First-principles data

According to r2SCAN, monoclinic actinium copper iridium oxide Ac4Cu3IrO12 [C2/m] has a net spin moment of 0.20 μB per atom.

At the r2SCAN+rVV10 level, Cu2Sb-type MnAlGe [P4/nmm] shows a net spin moment of 0.79 μB per atom. In experiments on MnAlGe (P4/nmm), the saturation moment per atom is 0.567 μB (Cu2Sb type).

According to HSE06, beta-strontium imide has a calculated bandgap of 3.04 eV.

At the r2SCAN+rVV10 level, scheelite holmium lithium fluoride shows a V/N of 11.5 A^3/atom.

According to HSE06, tetragonal francium magnesium tin telluride Fr2MgSnTe4 [I-42m] has a calculated minimum vertical gap between the valence and conduction bands of 2.22 eV.

According to r2SCAN, hexagonal LuZnIn intermetallic [P63mc] has a bulk modulus B0 of 75 GPa.

According to r2SCAN+U with independent particles and HSE06's gap, at 589 nm, MgCr2O4 [Fd-3m] (gap: HSE06, wavelength: 589, thickness: 500) has a sub-direct-gap refractive index n(589 nm) of 2.02 and an optical birefringence at λ = 589 nm (provided ħω is below the direct bandgap) of 0.003.

According to r2SCAN, monoclinic sodium neodymium osmium oxide NaNd2OsO6 [P21/c] has a ρ of 7.62 g/cm³ and a decomposition energy (negative if stable) of -27 meV/atom.

According to PBEsol+DMFT at 600 K, La2Mn6O9 [R-3] (double counting: following, kelvin: 600) has a magnetic-ion character at the poorer band edge in DMFT, set to 0 if gapless or if a wide band determines the gap of 1 % and a mean persistent Mn moment (DMFT) of 4.8 μB.

At the DD-r2SCANH with spin-orbit coupling level, triclinic CsO8P3 [P1] shows a bandgap difference (lowest direct − fundamental, DD-r2SCANH) of 0.16 eV.

At the PBE level, Cd2MnTiO6 [R3] shows a maximum local magnetic moment of 2.42 μB, a spontaneous magnetization of 0.00 T and a lowest energy among non-FM spin configurations, referenced to FM of -1 meV per magnetic atom.

According to PBEsol, ThPtP [P-6m2] has a phonon-limited resistivity along the most conductive direction at 300 K of 36.65 micro-ohm cm, a ρ_max/ρ_min over crystal directions of 3.96, an electron-phonon resistivity at 77 K in the Ziman approximation of 15.04 micro-ohm cm, a phonon-limited (1/ρ)(dρ/dT) at T = 300 K of 0.35 % per K, an electron mean free time in the Drude model at 300 K of 4.7 fs and an unscreened plasma energy ħω_p calculated with the PBEsol functional of 3.76 eV.

At the PBE level, orthorhombic copper chromium tin sulfide CuCrSnS4 [Imma] shows a ρ of 4.48 g/cm³, a decomposition energy (negative if stable) of -18 meV/atom and a cohesive energy of 3.82 eV per atom. In the lab, CuCrSnS4 (spinel, Fd-3m) shows a density of 4.587 g/cm³ (X-ray density).

At the rev-vdW-DF2 level, monoclinic palladium bromide PdBr4 [P2/c] shows a ρ of 5.30 g/cm³.

At the r2SCAN level, rhombohedral Th2PaTc2 intermetallic [R-3] shows a V/N of 23.8 A^3/atom.

According to HSE06+D3, hexagonal dihafnium sulfide [P63/mmc] (no spin) has a V/N of 18.6 A^3/atom.

According to r2SCAN, CeAc3O6 [P3m1] has a V/N of 17.7 A^3/atom.

At the r2SCAN+rVV10 level, rhombohedral sodium tin phosphide NaSn2P2 [R-3m] shows a net spin moment of 0.00 μB per atom.

According to r2SCAN, hexagonal lithium fluorosulfate [P63] has a calculated minimum vertical gap between the valence and conduction bands of 6.61 eV.

At the r2SCANh level, orthorhombic AlAsTeZn [Pmn21] shows a calculated minimum vertical gap between the valence and conduction bands of 2.35 eV and a decomposition energy (negative if stable) of 36 meV/atom.

According to HSE06, hexagonal sodium lithium carbonate [P-62m] has a calculated minimum vertical gap between the valence and conduction bands of 6.31 eV.

At the r2SCAN level, tetragonal lanthanum gadolinium copper oxide LaGdCuO4 [I4mm] shows a maximum local magnetic moment of 6.85 μB, a spontaneous magnetization of 0.00 T and a lowest energy among non-FM spin configurations, referenced to FM of -45 meV per magnetic atom.

At the r2SCAN+rVV10 level, rhombohedral FO2Pa [R-3m] shows a ρ of 9.16 g/cm³, a decomposition energy (negative if stable) of 47 meV/atom and a cohesive energy of 7.29 eV per atom.

At the r2SCAN level, CeNi2Sn2 [P4/nmm] shows a ρ of 8.27 g/cm³, a decomposition energy (negative if stable) of -21 meV/atom, a cohesive energy of 4.50 eV per atom and a density of states at the Fermi level of 0.65 per eV per atom.